Q: What does DFT-r2SCAN give for Ga3Ba2Ge (Fmmm, #69)?
A: The modulus of rigidity is 38 GPa and the modulus of elasticity is 88 GPa.

Task: estimate the DFT-r2SCAN result for LiPd4Zn8 (I4/mmm).
Answer: modulus of rigidity 39 GPa and modulus of elasticity 102 GPa